Within PBEsol+DMFT, cubic ordered CoSi$_{0.5}$Ge$_{1.5}$ (space group Pn$\bar{3}$m, No. 224) is found to have a maximum long-time d-shell magnetic moment in the paramagnetic phase of 0.050 μB, a max. instantaneous d moment of 1.308 μB and a quasiparticle mass enhancement of 1.153.
trigonal Hf$_3$ZrBi$_2$P$_2$ (space group P3m1, No. 156) was studied in LDA, where its formation enthalpy equals -0.97 eV atom⁻¹.
orthorhombic Ti$_2$V$_4$Co$_5$Ir (space group Imm2, No. 44) was studied in SOGGA, where its total magnetic moment per atom equals 0.76 μB/atom.
Within HSEsol, monoclinic Mg$_2$ZnTe$_3$(010) surface (space group Cc, No. 9) (6.7 Å film) is found to have an electron affinity χ of 3.44 eV.